- Rb2AgCl7 (space group C2/m), neutral vacancy on the silver sublattice, 40-atom simulation cell, with respect to the elemental phases: HSE06 (remark: doubtful: it includes the strain energy of another functional's geometry) formation energy 2.28 eV